Computed values

With r2SCAN+rVV10, we obtain for TiIrCoGe [I-4m2] (+2% axial strain along [001] at fixed cross-section) an E_strained − E_unstrained of 5.923 meV atom⁻¹ and an axial stress under uniaxial loading (tensile positive) of 7.084 GPa.
Calculations on Sn₂Si₃Ge₃ [Cm] with SCAN (remark: doubtful) yield an electron band mass of 0.10 m₀.
With hybrid DFT (HSE06), we obtain for BaIrGe [P4/nmm] (+3% biaxial strain in the (001) plane) (remark: doubtful: it relaxed to a cell whose proportions differ from the given one's by over 8%; without LO-TO splitting) a highest phonon wavenumber at q = 0 (without LO–TO splitting) of 225 cm^-1.
With DFT (PBEsol), we obtain for Na2PbSnCl6 [R3] a static relative permittivity of 19.3.